extra O atom at an interstitial site in a stack of monoclinic HfO₂(001) between TiN(111) electrodes, 1.3 Å from the outermost atomic plane of the electrode at interface 2, 6.3×10¹³ cm⁻²; r²SCAN (remark: one site in one model; only its sign was checked against measurements); shift of the electron barrier (positive if the effective work function rises) -0.01 eV